Simulation summary

With r2SCAN+rVV10, we obtain for tetragonal Cs₃Pb₂Br₇ (I4/mmm, No. 139) a magnetic moment per atom of 0.0 μ_B/atom.
With r2SCAN+rVV10, we obtain for monoclinic Zn₂Sn₂As₃N (C2, No. 5) a magnetic moment per atom of 0.0 μ_B/atom.
With PBEsol, we obtain for C15 YIr₂ a magnetic moment per atom of 0.0 μ_B/atom.
With r2SCAN, we obtain for hexagonal RbSc₃S₄ (P6₃/mmc, No. 194) a magnetic moment per atom of 0.0 μ_B/atom.
Calculations on orthorhombic CaNi₂Hg (Pmma, No. 51) with r2SCAN yield a magnetic moment per atom of 0.0 μ_B/atom.
Calculations on orthorhombic Sr₂₃LuSn₄O₃₂ (Cmmm, No. 65) with r2SCANh yield a magnetic moment per atom of 0.0 μ_B/atom.
With r2SCAN+rVV10, we obtain for monoclinic Hf₃Te₄ (C2/m, No. 12) a magnetic moment per atom of 0.0 μ_B/atom.
Calculations on cubic Y₃Au₃Sb₄ (I4̄3d, No. 220) with r2SCAN+rVV10 yield a magnetic moment per atom of 0.0 μ_B/atom.
With r2SCAN, we obtain for tetragonal ZrMoN (P4/nmm, No. 129) a magnetic moment per atom of 0.0 μ_B/atom.
Calculations on triclinic PbMg₁₅Ge₈Si₈N₃₂ (P1, No. 1) with r2SCANh yield a magnetic moment per atom of 0.0 μ_B/atom.
With r2SCAN, we obtain for In12V3TcO28 (Imm2) a magnetic moment per atom of 0.0 μ_B/atom.
Calculations on orthorhombic NbS₅ (Cmcm, No. 63) with r2SCAN+rVV10 yield a magnetic moment per atom of 0.0 μ_B/atom.